Calculated properties

ZnV2Se4 in Fd-3m
functional: MACE-MPA-0 (machine-learned potential)
mean atomic volume: 21.5 Å^3/atom

GePd6Si2 in P-6, no. 174, uniaxially strained by -2.25% along [0001]
functional: GGA-PBE
mean atomic volume: 14.7 Å^3/atom

AsClCuGa in I212121, no. 24, P = 8 GPa
functional: PET-OMAD-S (machine-learned potential)
mean atomic volume: 18.9 Å^3/atom

zinc metagermanate ilmenite, -0.5% (10-10) biaxial strain
functional: PET-OMAD-S (machine-learned potential)
mean atomic volume: 9.9 Å^3/atom

InSbO2 in R-3m
functional: GGA-PBEsol
mean atomic volume: 16.4 Å^3/atom

MgPbSSe in R3m, -2.4% biaxial strain in the (11-20) plane
functional: PET-OMAD-S (machine-learned potential)
mean atomic volume: 22.2 Å^3/atom

ordered InSe0.5S0.5 in P-6m2, no. 187, 0% unlike-species pairs, P-6m2 ordering
functional: r²SCAN+D3(BJ)-ATM
mean atomic volume: 28.2 Å^3/atom

ordered Ge0.875Sn0.125 in Cm, no. 8
functional: GFN1-xTB (tight binding)
mean atomic volume: 25.2 Å^3/atom

BrCsI2Sn perovskite in P4/mmm, no. 123, ordered, space group Pmmm
functional: SevenNet-0+D3(BJ) (machine-learned potential)
mean atomic volume: 44.2 Å^3/atom

HfO4W in P21/c, no. 14, uniaxially strained by +0.5% along [010]
functional: MACE-MPA-0 (machine-learned potential)
mean atomic volume: 12.6 Å^3/atom

As7Ga6In in R3m, no. 160, P = 6 GPa
functional: GGA-PBEsol
mean atomic volume: 21.7 Å^3/atom

O6ReW in P4/mmm, no. 123
functional: GGA-PBE
mean atomic volume: 13.9 Å^3/atom